DFT results

Within DFT-HSE06, Se substituting for Cl in EuBi2O4Cl (P4/mmm) (1 in 4) is found to have a net spin magnetic moment per cell of 23 Bohr magnetons and a largest on-site spin moment of 5.911 Bohr magnetons.
A neutral Ga vacancy in In2GaAlN4 (P-42m) (32-atom cell) was studied in DFT-PBEsol, where its net spin magnetic moment per cell equals 3 Bohr magnetons and its largest on-site spin moment equals 0.450 Bohr magnetons.
Sb substituting for Co in Co2FeSi (Fm-3m) (1 in 16) was studied in N12 (remark: doubtful), where its net spin magnetic moment per cell equals 38.2 Bohr magnetons.
Within DFT-PBEsol, a silver dopant on a sodium site (Ag_Na) (site 1 of 2) in NpLi₂Na₂O₅ (#8) (1 out of 8) is found to have a net spin magnetic moment per cell of 4 Bohr magnetons and a largest on-site spin moment of 0.918 Bohr magnetons.